compound	system	functional	remark	log10 of the ZPE-corrected forward rate constant in s⁻¹ at 125 °C	log10 of the ZPE-corrected forward rate constant in s⁻¹ at 400 °C	log10(k_rev/s⁻¹) with zero-point energy correction at 125 °C	log10(k_rev/s⁻¹) with zero-point energy correction at 400 °C
threefold-coordinated Si atom with one dangling bond and three Si neighbours, near the interface between Al2O3 and Si(001)	0.5 Å into the Si from interface 2, the lower (001) face of Si against Al2O3, total charge 0, reaction: Si• + H2 → Si-H + H	r²SCAN+rVV10 + transition-state theory with a kT/h prefactor	one path at one site in one model; the released atom ends up bonded, not free; the same calculation in HSE06 missed its lab check	2.5	7.0	3.6	7.6
O vacancy near the SiO2/4H-SiC interface on the polar basal-plane faces	3.5 Å into the amorphous SiO2 from interface 1, the Si face, (0001), of 4H-SiC against SiO2, total charge 0, reaction: Si-Si + H2 → Si-H + H-Si	HISS + transition-state theory with a kT/h prefactor	one path at one site in one model; not checked against measurements	-12.7	-2.0	-28.4	-11.3
a Si dangling bond (backed by two O and one Si) near the interface of SiO2 on Si(110)	1.4 Å into the amorphous SiO2 from interface 1, total charge 0, reaction: Si• + H2 → Si-H + H	RPBE + transition-state theory with a kT/h prefactor	one path at one site in one model; the released atom ends up bonded, not free; the same calculation in HSE06 missed its lab check	1.4	6.3	2.5	7.0
O3≡Ge• dangling bond near the GeO2/Ge(001) interface	3.7 Å into the amorphous GeO2 from interface 2, total charge 0, reaction: Ge• + H2 → Ge-H + H	HISS + transition-state theory with a kT/h prefactor	one path at one site in one model; not checked against measurements	0.1	5.5	9.9	11.4